Calculated properties

compound; space group; case; theory; longest distance from Si to its first shell of neighbours [Å]; strain normal to the (001) plane [%]
SiCO4; P2; (001) in-plane biaxial strain of +3%; DFT-PBEsol; 1.650; -1.604